formula & space group & theory & result \\
\hline
NiRh4Pt7 & P-3m1 & DFT-r2SCAN & average partial charge on nickel by Bader partitioning 0.43 e; average partial charge on rhodium by Bader partitioning 0.16 e; average partial charge on platinum by Bader partitioning -0.15 e \\
Ti3RuSe6 & R-3 & DFT-r2SCAN & average partial charge on titanium by Bader partitioning 1.62 e; average partial charge on ruthenium by Bader partitioning 0.40 e; average partial charge on selenium by Bader partitioning -0.88 e \\
Sr5PdP & P21/m & r2SCAN+rVV10 & average partial charge on strontium by Bader partitioning 0.90 e; average partial charge on palladium by Bader partitioning -2.37 e; average partial charge on phosphorus by Bader partitioning -2.16 e \\
rhombohedral V-Co-Ga compound V$_2$Co$_3$Ga$_2$ & R$\bar{3}$m, #166 & DFT-r2SCAN & average partial charge on vanadium by Bader partitioning 1.04 e; average partial charge on cobalt by Bader partitioning -0.73 e; average partial charge on gallium by Bader partitioning 0.06 e \\
monoclinic La-Co-Ru compound La$_8$Co$_2$Ru & C2/m, #12 & DFT-r2SCAN & average partial charge on lanthanum by Bader partitioning 0.65 e; average partial charge on cobalt by Bader partitioning -1.68 e; average partial charge on ruthenium by Bader partitioning -1.85 e \\
hexagonal C$_6$H$_9$N$_3$S$_3$ & P6$_3$/m, #176 & r2SCAN+rVV10 & average partial charge on carbon by Bader partitioning 0.43 e; average partial charge on hydrogen by Bader partitioning 0.08 e; average partial charge on nitrogen by Bader partitioning -1.26 e; average partial charge on sulfur by Bader partitioning 0.15 e \\
orthorhombic calcium palladium antimonide Ca$_2$Pd$_4$Sb$_3$ & Cmce, #64 & DFT-r2SCAN & average partial charge on calcium by Bader partitioning 1.41 e; average partial charge on palladium by Bader partitioning -0.66 e; average partial charge on antimony by Bader partitioning -0.07 e \\
Ti3Nb3Ge4 & Amm2 & DFT-r2SCAN & average partial charge on titanium by Bader partitioning 1.23 e; average partial charge on niobium by Bader partitioning 0.56 e; average partial charge on germanium by Bader partitioning -1.34 e \\
tetragonal Mg-Ag-Bi compound Mg$_2$AgBi & P4/mmm, #123 & DFT-r2SCAN & average partial charge on magnesium by Bader partitioning 1.50 e; average partial charge on silver by Bader partitioning -1.29 e; average partial charge on bismuth by Bader partitioning -1.70 e \\
trigonal Ti-Nb-Al compound Ti$_3$NbAl$_2$ & P$\bar{3}$m1, #164 & DFT-r2SCAN & average partial charge on titanium by Bader partitioning 0.87 e; average partial charge on niobium by Bader partitioning -0.47 e; average partial charge on aluminum by Bader partitioning -1.07 e \\
monoclinic Fr$_2$RuO$_2$F$_4$ & C2/m, #12 & DFT-r2SCAN & average partial charge on francium by Bader partitioning 0.95 e; average partial charge on ruthenium by Bader partitioning 2.39 e; average partial charge on oxygen by Bader partitioning -0.74 e; average partial charge on fluorine by Bader partitioning -0.70 e \\
trigonal Li-Ca-Zn compound Li$_3$CaZn$_8$ & P3m1, #156 & DFT-r2SCAN & average partial charge on lithium by Bader partitioning 0.87 e; average partial charge on calcium by Bader partitioning 1.30 e; average partial charge on zinc by Bader partitioning -0.49 e \\
monoclinic iron palladium arsenide FePdAs & P2$_1$/m, #11 & DFT-r2SCAN & average partial charge on iron by Bader partitioning 0.49 e; average partial charge on palladium by Bader partitioning -0.12 e; average partial charge on arsenic by Bader partitioning -0.37 e \\
tetragonal La-Cu-Zn compound LaCu$_8$Zn$_4$ & I4/mmm, #139 & DFT-r2SCAN & average partial charge on lanthanum by Bader partitioning 1.51 e; average partial charge on copper by Bader partitioning -0.18 e; average partial charge on zinc by Bader partitioning -0.02 e \\
triclinic C$_7$H$_5$Cl$_2$NO & P$\bar{1}$, #2 & r2SCAN+rVV10 & average partial charge on carbon by Bader partitioning 0.13 e; average partial charge on hydrogen by Bader partitioning 0.20 e; average partial charge on oxygen by Bader partitioning -0.76 e; average partial charge on nitrogen by Bader partitioning -0.65 e; average partial charge on chlorine by Bader partitioning -0.24 e \\
tetragonal strontium antimonide Sr$_2$Sb & I4/mmm, #139 & r2SCAN+rVV10 & average partial charge on strontium by Bader partitioning 1.22 e; average partial charge on antimony by Bader partitioning -2.12 e \\
CaRh2Ga9 & P6/mmm & DFT-r2SCAN & average partial charge on calcium by Bader partitioning 1.43 e; average partial charge on rhodium by Bader partitioning -1.07 e; average partial charge on gallium by Bader partitioning 0.08 e \\
YKCs2Br6 & P21/c & r2SCAN+rVV10 & average partial charge on cesium by Bader partitioning 0.86 e; average partial charge on potassium by Bader partitioning 0.83 e; average partial charge on yttrium by Bader partitioning 2.10 e; average partial charge on bromine by Bader partitioning -0.78 e \\
tetragonal Ti-Cr-Rh compound Ti$_2$CrRh & P4/mmm, #123 & DFT-r2SCAN & average partial charge on titanium by Bader partitioning 1.22 e; average partial charge on chromium by Bader partitioning -0.57 e; average partial charge on rhodium by Bader partitioning -1.88 e \\
monoclinic La$_6$Sb$_3$As$_2$Se & C2/m, #12 & r2SCAN+rVV10 & average partial charge on lanthanum by Bader partitioning 1.62 e; average partial charge on antimony by Bader partitioning -1.61 e; average partial charge on arsenic by Bader partitioning -1.73 e; average partial charge on selenium by Bader partitioning -1.41 e \\
trigonal Ba-Sr-Mg compound BaSr$_3$Mg$_8$ & P3m1, #156 & DFT-r2SCAN & average partial charge on barium by Bader partitioning 0.90 e; average partial charge on strontium by Bader partitioning 1.18 e; average partial charge on magnesium by Bader partitioning -0.55 e \\
orthorhombic La-Pt-Ga compound La$_3$PtGa$_{10}$ & Pmmm, #47 & DFT-r2SCAN & average partial charge on lanthanum by Bader partitioning 1.45 e; average partial charge on platinum by Bader partitioning -1.42 e; average partial charge on gallium by Bader partitioning -0.29 e \\
monoclinic Au-In-Ga-Bi compound Au$_4$InGaBi$_2$ & P2/m, #10 & DFT-r2SCAN & average partial charge on gold by Bader partitioning -0.66 e; average partial charge on indium by Bader partitioning 0.76 e; average partial charge on gallium by Bader partitioning 0.64 e; average partial charge on bismuth by Bader partitioning 0.61 e \\
monoclinic C$_4$H$_5$CdN$_2$O$_4$P & P2$_1$/c, #14 & r2SCAN+rVV10 & average partial charge on cadmium by Bader partitioning 1.42 e; average partial charge on carbon by Bader partitioning 0.41 e; average partial charge on phosphorus by Bader partitioning 3.70 e; average partial charge on oxygen by Bader partitioning -1.45 e; average partial charge on nitrogen by Bader partitioning -1.28 e; average partial charge on hydrogen by Bader partitioning 0.31 e \\